{"compound": "hydroxylated α-cristobalite SiO2(101) (single silanols, 4.9 OH/nm²)", "system": "V atom (in Cl2HOV; bonded to O and 2 Cl, and to 2 O of the surface) of the adsorbed product of the step O-VCl3* + H2O + H2O → O-VCl2(OH)* + HCl + H2O (earlier: VCl4 binds at O-H and loses Cl as HCl), coverage 0.61 per nm²", "method": "PBEsol ΔSCF on r2SCAN+rVV10 geometries", "remark": "its lab check passed, but had no case like this; its calibration, in a metal, may not carry over; the product may have lower forms; less sure, as electrons probably drifted into a level that the hole pulls down; about the mean of a spin-split line; less sure for a transition metal in a compound", "core-level V 2p3/2 binding energy (from the vacuum level of the adsorbate-free surface, calibrated to one measured line) [eV]": 522.25}
{"compound": "a-Si2N2O (1.7 NH2 nm⁻², 3.4 OH nm⁻², 3.4 NH nm⁻²)", "system": "etch step (*NH)2(*O)SiF + HF(g) + NH3(g) → (*NH)(*O)SiF2 + *NH2 + NH3(g) (HF breaking the Si-N back bond, with NH3 as the proton's relay), at the Si that starts bonded to F at 1.59, O at 1.64, N at 1.69 and N at 1.71 Å, whose 1.71 Å bond breaks, 1.18 nm² cell", "method": "transition-state theory on r2SCAN+rVV10", "remark": "this method missed its lab check on barriers; a higher saddle may lie on the way; a proton is already shared or passed in the adsorbed state; its edge-sharing tetrahedra may be unusually reactive; one patch of a glass that a learned potential made; one site of one small amorphous model; the surface is metastable, as it has a lower form", "log10 of the rate constant of crossing the barrier in s⁻¹ (from the adsorbed state, 25 °C)": 0.1, "log10 of the rate constant of crossing the barrier in s⁻¹ (from the adsorbed state, 250 °C)": 5.2, "log10 of the rate constant of crossing the barrier in s⁻¹ (from the adsorbed state, 600 °C)": 7.8}
{"compound": "amorphous In-Ga-Zn-O (In:Ga:Zn = 1:2:1)", "system": "O atom (bonded to 2 Ga and 1 Zn; 3.40 Å from the defect) at an O vacancy (charge +2; the missing O was bonded to 2 In and 1 Ga; nearest metals Ga at 2.4 Å, In at 2.4 Å, In at 2.4 Å, Zn at 3.0 Å and In at 3.6 Å)", "method": "LAK on r2SCAN geometries", "remark": "such values missed their lab check; a learned potential made the glass", "quadrupole coupling C_Q of ¹⁷O [MHz]": 4.13}
{"compound": "α-Al2O3", "space_group": "R-3c", "system": "C on O's site next to Y on Al's site, charge +1, spin 1/2, about C1 symmetry, nucleus: Y with 6 O at 2.06 to 3.06 Å and 1 C at 2.49 Å, part of the defect, 2.49 Å from the atom with the most spin", "method": "r2SCAN on HSE06 geometries", "remark": "a lower, rearranged state exists; the isotropic part lacks core polarization", "isotropic ⁸⁹Y hyperfine coupling a [MHz]": -22.6, "axial ⁸⁹Y hyperfine coupling b (A∥ = a + 2b) [MHz]": -4.73}
{"compound": "YF3(010) with an extra YF3 formula unit", "system": "reaction Y* + 3 F* + Sn(acac)2(g) → YF2(acac)(g) + SnF(acac)(g) at the added Y atom (originally bonded to 6 F), 1.66 nm² cell", "method": "r2SCAN+rVV10", "remark": "this method missed its lab check on which materials etch", "overall reaction energy per atom removed [eV]": 2.44}
{"compound": "Pca2_1 HfO2 (111) slab in vacuum (6 cation layers)", "system": "polar axis c, with 1 × (OH⁻ added on the positive face and H⁺ added on the negative face), doped with 1 Si for Hf per 45 Å² cell, dopants in the outermost cation layer at the polarization's negative face", "method": "r2SCAN+rVV10", "remark": "not checked against measurements; includes a lasting rearrangement of the host", "solution energy (taking up α-cristobalite and giving off monoclinic HfO2) [eV per Si]": 0.862}
{"compound": "a shorted capacitor of polar (Pca21) ZrO2 (001) between W-ended WN(0001) electrodes", "system": "8 cation planes thick, NiAs-type WN strained to fit the film, abrupt single-domain model, polarization counted from cubic fluorite", "method": "self-consistent HSE06 on r2SCAN+rVV10 geometries", "remark": "not checked against measurements; the electrode is strained by up to 6.8%; a hybrid is unreliable in the metal", "out-of-plane electric field in the film (negative if it opposes the polarization) [MV/cm]": 1.3}
{"compound": "O vacancy decorated with 2 F atoms near the amorphous La2O3/amorphous SiO2 interface", "system": "0.5 Å into the amorphous La2O3 from interface 1", "method": "r2SCAN", "remark": "one site in one model; not checked against measurements", "binding energy (positive if bound) relative to 2 separate atoms of interstitial F 4.8 Å into the amorphous SiO2 (Fermi level at mid-gap of amorphous La2O3) [eV]": 4.85, "binding energy (positive if bound) relative to 2 separate atoms of interstitial F 4.8 Å into the amorphous SiO2 (Fermi level at the CBM of amorphous La2O3) [eV]": 2.77}
{"compound": "cubic boron arsenide", "system": "copper incorporated on the boron sublattice, overall spin moment 1 μB when the defect charge is -1, 0 μB when it is -2", "method": "HISS", "remark": "such values missed their lab check", "relaxation energy (charge -1, from the geometry of charge -2) [eV]": 0.13, "Huang Rhys factor (charge -1, from the geometry of charge -2)": 5.2, "effective phonon energy (charge -1, along the -1/-2 configuration coordinate) [meV]": 24, "relaxation energy (charge -2, from the geometry of charge -1) [eV]": 0.12, "Huang Rhys factor (charge -2, from the geometry of charge -1)": 5.1, "effective phonon energy (charge -2, along the -1/-2 configuration coordinate) [meV]": 24}
{"compound": "gas-phase ligand exchange Cu(dmap)2 + Al(CH3)2Cl → Cu(dmap)Cl + Al(dmap)(CH3)2", "system": "dmap: 1-dimethylamino-2-propoxide", "method": "PBE0-D3(BJ)//ωB97X-D3(BJ)", "remark": "not checked against measurements; the saddle lies below the separated products", "activation enthalpy at 298 K (from separated reactants, doublet path) [kJ/mol]": -96.2}
{"compound": "Ga2O3 bulk", "space_group": "C2/m", "system": "etch reaction 1/2 Ga2O3(s) + 3 HCl(g) + CH3CN(g) → GaCl3(CH3CN)(g) + 1.5 H2O(g)", "method": "rev-vdW-DF2//r2SCAN+rVV10", "remark": "only r2SCAN+rVV10 has a lab check's verdict", "overall reaction energy per atom removed [eV]": -1.02}
{"compound": "MoO2(acac)2 adsorbed on Mo(321) precovered with 9.0 NH per nm²", "system": "1.67 nm² cell, acac: acetylacetonate", "method": "rev-vdW-DF2", "remark": "the layer rearranges into a higher form than its reference, and a lower one may exist; the search may have missed a lower arrangement of the layer", "shortest bond from adsorbate Mo to surface Mo [Å]": 2.65, "shortest bond from adsorbate C to surface Mo [Å]": 2.40, "shortest bond from adsorbate O to surface Mo [Å]": 2.02, "longest C-C bond length within the adsorbate [Å]": 1.52, "longest Mo-O bond length within the adsorbate [Å]": 2.13, "longest C-O bond length within the adsorbate [Å]": 1.41}
{"compound": "SiGe (F-43m) with 6.25% of the Si atoms replaced by Cd (1.5×10²¹ cm⁻³)", "system": "ordered alloy, periodic array of neutral dopants, at the undoped r2SCAN lattice, no spin-orbit coupling", "method": "HSE06 on r2SCAN geometries", "remark": "not checked against measurements", "shift on doping of the lowest level into which the valence band edge splits [eV]": -0.759, "spectral weight of the lowest level into which the valence band edge splits [%]": 26, "shift on doping of the second-lowest level into which the valence band edge splits [eV]": 0.566, "spectral weight of the second-lowest level into which the valence band edge splits [%]": 70}
{"compound": "amorphous In-Ga oxide (In:Ga = 2:1)", "system": "O atom (bonded to 3 In; 3.92 Å from the defect) at an O vacancy holding one H (charge -1; as H on metal; the missing O was bonded to 2 In and 1 Ga; nearest metals Ga at 1.5 Å, In at 2.0 Å, In at 2.6 Å, In at 3.2 Å and Ga at 3.2 Å)", "method": "r2SCAN", "remark": "not checked against measurements; a learned potential made the glass; it may ionize in a larger cell; metals trap two of the electrons, and in HSE06 such forms are almost never as stable as charge +1; without the cell's charged background, about 0.2 eV higher per unit of positive charge; with the core hole its sign may differ", "initial-state O 1s binding-energy shift (relative to its element's mean in the defect-free film) [eV]": -0.60, "initial-state O 1s binding-energy shift (relative to the same atom without the defect) [eV]": 0.10}
{"compound": "Ir(111), with a quarter layer of O in fcc hollows (2×2)", "system": "C atom (in C4CrO4; bonded to O and Cr; one of 3 alike) of reacted Cr(CO)6 (split into C4CrO4 (on Ir), CO2 (with O from the slab, with no bond to the surface) and CO (on Ir)), coverage 0.98 per nm²", "method": "RPBE ΔSCF on r2SCAN+rVV10 geometries", "remark": "its lab check passed, but had no case like this; other products may be lower", "core-level C 1s binding energy (from the Fermi level, calibrated to one measured line) [eV]": 285.51}
{"compound": "rhombohedral LaAlO3", "space_group": "R-3c", "system": "interstitial N", "method": "HSE06", "remark": "a lower state may be missing; a further charge may be stable; this method missed its lab check", "highest stable charge [e]": 3}
{"compound": "gallium monoarsenide (GaAs)", "space_group": "F-43m", "system": "Ga-site C at the Ga core of the 90° Lomer dislocation, Burgers vector 1/2⟨110⟩, line along ⟨110⟩, glide plane (001), core structure: 5/7 ring, one defect per 16.0 Å of line", "method": "HSE06 on r2SCAN geometries", "remark": "not checked against measurements; the crystal between the cell's cores is strongly sheared", "most stable charge state (at the core, Fermi level 47% of the way up the gap) [e]": 1, "most stable charge state (in the bulk, Fermi level 47% of the way up the gap) [e]": 1, "transition level above the bulk valence band (+1/0, in the bulk) [eV]": 1.20, "transition level above the bulk valence band (0/-1, in the bulk) [eV]": 1.21}
{"compound": "reaction Al(N(CH3)2)3* → Al(N(CH3)2)2* + N(CH3)2* on Al/Sc-terminated Al3Sc(111) precovered with 2.5 (Cp) per nm²", "system": "2.03 nm² cell", "method": "harmonic transition-state theory on RPBE//rev-vdW-DF2", "remark": "the surface itself rearranges; may be too fast, as any rise to the separated fragments isn't counted; the reactant is unbound in this method, so this means little", "log10 of the forward rate constant in s⁻¹ (200 °C)": 7.0, "log10 of the forward rate constant in s⁻¹ (300 °C)": 8.1, "log10 of the forward rate constant in s⁻¹ (400 °C)": 8.9}
{"compound": "reconstructed, initially unterminated m-HfO2(001) with S substituting for O (8.5 per nm²)", "system": "recoil ejection of Hf from the surface, kick along the outward normal to the Hf atom, which has 2 Hf-O and 4 Hf-S bonds to the surface and lies 1.38 Å below the highest atom, 1.06 nm² cell at 0 K, one trajectory after a recoil of 14.1 eV, the departing fragment being the kicked atoms with any ligands that hung on them, less any that have broken away", "method": "r2SCAN molecular dynamics", "remark": "may be off, as the trajectory didn't conserve energy well", "kinetic energy of the departing fragment along the normal (at 14.71 fs) [eV]": 12.05, "kinetic energy of the departing fragment along the normal (at 27.79 fs) [eV]": 9.56, "kinetic energy of the departing fragment along the normal (at 45.26 fs) [eV]": 8.03, "kinetic energy of the departing fragment along the normal (at 63.25 fs) [eV]": 6.99, "kinetic energy of the departing fragment along the normal (at 81.25 fs) [eV]": 5.84, "kinetic energy of the departing fragment along the normal (at 102.25 fs) [eV]": 5.01}
{"compound": "monoclinic ZrO2", "space_group": "P21/c", "system": "Ge on Zr's site next to Sr on Zr's site, charge -2", "method": "r2SCAN", "remark": "such values missed their lab check", "initial-state O 1s binding-energy shift from the perfect crystal (one atom 3.3 Å from the defect's centre, the lower in value of 2 sorts there) [eV]": -0.90, "initial-state O 1s binding-energy shift from the perfect crystal (one atom 3.3 Å from the defect's centre, the higher in value of 2 sorts there) [eV]": -0.81, "initial-state O 1s binding-energy shift from the perfect crystal (one atom 3.4 Å from the defect's centre, the lower in value of 2 sorts there) [eV]": -1.12, "initial-state O 1s binding-energy shift from the perfect crystal (one atom 3.4 Å from the defect's centre, the higher in value of 2 sorts there) [eV]": -0.11, "initial-state O 1s binding-energy shift from the perfect crystal (one atom 3.8 Å from the defect's centre) [eV]": 0.01, "initial-state O 1s binding-energy shift from the perfect crystal (one atom 4.0 Å from the defect's centre) [eV]": -0.70}
{"compound": "HF2⁻-mediated Si–N bond breaking in the Si(NHSiH3)F2-NHSiH3 cluster model of silicon nitride in water", "system": "3 further explicit waters, etchant at 1 mol/L, associative path", "method": "ωB97M-V/SMD//B3LYP-D4", "remark": "this method missed its lab check", "electronic energy of the third transition state relative to the separated reactants (Si-O forms) [kJ/mol]": -56.5, "electronic energy of the fourth intermediate relative to the separated reactants (adduct) [kJ/mol]": -80.9, "electronic energy of the fourth transition state relative to the separated reactants (Si-N breaks and H transfer) [kJ/mol]": -62.6}
{"compound": "In_P near the pseudomorphic In0.5Ga0.5As/InP(001) heterointerface", "system": "2.1 Å into the InP from interface 1, at a site bonded to 4 In", "method": "HSE06", "remark": "one site in one model; this method missed its lab check", "vertical level above valence band of In0.5Ga0.5As (charge 0 to -1) [eV]": 0.80, "relaxation energy after the vertical transition (charge 0 to -1) [eV]": 0.32, "vertical level above valence band of In0.5Ga0.5As (charge -1 to 0) [eV]": 0.29, "relaxation energy after the vertical transition (charge -1 to 0) [eV]": 0.20, "mass-weighted displacement ΔQ between the charge states (0/-1) [amu^½ Å]": 3.9}
{"compound": "adsorbate-free Pt (111) facet", "system": "C atom (bonded to H and 2 C, and to Pt of the surface) of intact adsorbed acetylacetone (enol), coverage 0.94 per nm²", "method": "r2SCAN ΔSCF on r2SCAN+rVV10 geometries", "remark": "not checked against measurements", "core-level C 1s binding-energy shift (relative to C bonded to H and 2 C in gaseous Hacac, after adding the adsorbate-free surface's work function) [eV]": -0.28, "initial-state part of the C 1s shift (relative to C bonded to H and 2 C in gaseous Hacac, after adding the adsorbate-free surface's work function) [eV]": 2.60, "final-state (screening) part of the C 1s shift (relative to C bonded to H and 2 C in gaseous Hacac, after adding the adsorbate-free surface's work function) [eV]": -2.88}
{"compound": "gaseous RhCp(thf)", "system": "name: (cyclopentadienyl)(tetrahydrofuran)rhodium", "method": "G0W0@ωB97X-D3(BJ)//ωB97X-D3(BJ)", "remark": "not checked against measurements", "binding energy of occupied level 13 (counted from the highest, with levels of like energy grouped) [eV]": 13.0, "binding energy of occupied level 14 (counted from the highest, with levels of like energy grouped) [eV]": 13.2, "binding energy of occupied level 15 (counted from the highest, with levels of like energy grouped) [eV]": 13.2, "binding energy of occupied level 16 (counted from the highest, with levels of like energy grouped) [eV]": 14.6, "binding energy of occupied level 17 (counted from the highest, with levels of like energy grouped) [eV]": 15.2, "binding energy of occupied level 18 (counted from the highest, with levels of like energy grouped) [eV]": 16.2}